{"compound": "hexagonal WMoTe4", "space_group": "P-6m2, hexagonal", "system": "+1.5% biaxial strain in the (0001) plane", "method": "DFT (LDA)", "remark": "doubtful", "average electron effective mass [m₀]": 0.50}
{"compound": "tetragonal Ca2TiTaO6", "space_group": "P4/mmm, tetragonal", "method": "DFT-PBEsol", "density ρ [g/cm^3]": 5.554, "⟨dNN⟩ [Å]": 2.089, "a [Å]": 3.924, "c-axis length [Å]": 7.863, "mean Ca-site bond distance (CN = 12) [Å]": 2.783}
{"compound": "trigonal PbZnSSe", "space_group": "P3m1, trigonal", "system": "-3% uniaxial strain along [0001]", "method": "DFT (LDA)", "remark": "without LO-TO splitting", "highest phonon wavenumber at q = 0 (without LO–TO splitting) [cm⁻¹]": 262}
{"compound": "GeSb2Se2Te2", "system": "nanosheet, +1.5% uniaxial strain along a shortest lattice vector", "method": "HSE06@PBE", "remark": "doubtful", "E_vac − E_VBM [eV]": 6.19}